Calculated properties

At the Boltzmann equation in r2SCAN+rVV10, with Be's mass set to 69.7 level, CaBe₂As₂ (space group P-3m1, trigonal) (temperature: 300, grain: 50, mass of: Be, mass: 69.7) shows a relative coherence contribution to the lattice thermal conductivity at 300 K (BTE, r2SCAN, one element's mass changed) of 1 %, a four-phonon contribution to the total scattering rate of heat-carrying phonons at 300 K with one element's mass modified (BTE, r2SCAN) of 6 %, a Λ50 at 300 K (phonon BTE, r2SCAN, mass of one element changed) of 24.2 nm and an average lattice thermal conductivity at 300 K for a grain size of 50 nm (BTE, r2SCAN, atomic mass of one element modified) of 4.97 W m-1 K-1.

According to Boltzmann equation in r2SCAN, with W's mass set to 96, Ra2WO5 (space group Pna21) (temperature: 300, mass of: W, mass: 96.0) has a relative coherence contribution to the lattice thermal conductivity at 300 K (BTE, r2SCAN, one element's mass changed) of 24 %, a four-phonon contribution to the total scattering rate of heat-carrying phonons at 300 K with one element's mass modified (BTE, r2SCAN) of 7 % and a Λ50 at 300 K (phonon BTE, r2SCAN, mass of one element changed) of 10.8 nm.